DFT (r2SCAN) gives InAl2P2N (P3m1) a volume of 19 Å³ per atom.
DFT (r2SCAN) gives Mg4PdSn (I422, #97) a volume of 21 Å³ per atom.
DFT (PBEsol) predicts that In4AlN5 (I-4m2, #119) (remark: without LO-TO splitting) has a highest zone-center phonon of 636 cm⁻¹.
r2SCAN+D3(BJ) gives HgB2C8P8 (P-3m1, #164) a lowest optical phonon at the zone centre (negative if imaginary) of -50.62 cm⁻¹.
revTPSS predicts that CoNi5 (P-6m2) has a magnetic moment of 0.8 μB per atom.
WC predicts that ZnBr3 (C2) (remark: doubtful: it includes the strain energy of another functional's geometry) has a formation energy of -0.8 eV per atom.
DFT (PBEsol) predicts that Al3BN4 (P-43m, #215) (+1% biaxial strain in the (110) plane, other dimensions held) has an energy relative to the unstrained cell of 3.251 meV/atom and a mean in-plane stress, positive in tension of 5.531 GPa.
MS2 predicts that Mg3Se2Te (Imm2, #44) has an electron effective mass of 0.22 electron masses.
DFT (PBEsol) gives KInH2F4 (I422, #97) a volume of 14 Å³ per atom.
DFT (r2SCAN) predicts that Zr4In2BC (P-3m1) has a formation energy of -0.7 eV per atom.
DFT (PBEsol) gives lithium niobite (LiNbO2) (+1% uniaxial strain along [11-20]) an energy relative to the unstrained cell of 1.064 meV/atom and a uniaxial stress, positive in tension of 3.988 GPa.
DFT (r2SCAN) gives NaGdSe2 (R-3m, #166) (-1.6% biaxial strain in the (0001) plane) a magnetic moment of 1.8 μB per atom.
PET-OMat-S (machine-learned potential) gives ZrPtGe (F-43m, #216) (remark: without LO-TO splitting) a highest zone-center phonon of 200 cm⁻¹.
DFT (PBEsol) predicts that Ba2YSbO6 (R-3, #148) (remark: doubtful: the cell may not be fully relaxed) has a lowest optical phonon at the zone centre (negative if imaginary) of -58.28 cm⁻¹.
DFT (LDA) predicts that Ge7S5SeTe (R3m) (remark: doubtful: it includes the strain energy of another functional's geometry) has a formation energy of -0.3 eV per atom.
DFT (r2SCAN) gives Sc2NiAs (Amm2, #38) (-3% biaxial strain in the (001) plane, other dimensions held) (remark: without LO-TO splitting) a highest zone-center phonon of 295 cm⁻¹.
r2SCAN+SOC predicts that BaSrGa2Al2 (P4mm, #99) (remark: doubtful) has a density of states within about 0.2 eV of the Fermi level of 0.154 states/eV per atom.
DFT (PBEsol) predicts that Ba2IrCu (R3m, #160) (+0.75% biaxial strain in the (0001) plane) has a volume of 34 Å³ per atom.
PET-OMAD-S (machine-learned potential) gives K4Li4TeSe3 (Pm, #6) a transverse speed of sound in a polycrystal of 2.175 km/s and an elastic Debye temperature of 247.7 K.
hybrid DFT (HSE06) predicts that SrCaPd2Ga2 (P-3m1, #164) (remark: without LO-TO splitting) has a highest zone-center phonon of 200 cm⁻¹.
PET-OMat-S (machine-learned potential) gives KCoSe2 (R3m, #160) a bulk modulus of 50 GPa.
DFT (r2SCAN) predicts that Pb3SiGe8 (P1) has a volume of 27 Å³ per atom.
DFT (PBEsol) gives CaOBr (C2/m, #12) an elastic Debye temperature of 169.4 K.
DFT (r2SCAN) gives CsLaO2 (R-3m, #166) (remark: doubtful) a hole mass (harmonic mean over directions) of 1.168 m_e.